Computed values

Compound	Symmetry	System	Method	Remark	Substitutional energy [eV]
orthorhombic ordered Ge0.125Si0.875	Amm2, No. 38	As substituting for Ge (As(Ge)), 1 out of 4	SCAN	doubtful: it includes the strain energy of another functional's geometry	0.36